DFT results

V$_{8}$Cr [I4/mmm], (100) face, 17.7 Å film
functional: DFT-PBEsol
γ$_{surf}$: 2.73 J m⁻²

FeSb$_{4}$ [C2]
functional: DFT-PBEsol
calculated HOMO-LUMO gap: 0.193 eV

Y$_{2}$RhSi$_{2}$ [P4/mbm], (100) face, 9.7 Å film
functional: N12
calculated bandgap: 0.00 eV

Bi$_{3}$SbS$_{6}$, thin (110)-oriented layer, about 8 Å thick (on the ordered crystal's own axes)
functional: hybrid DFT (HSE06)
calculated E$_{g}$ (direct): 1.290 eV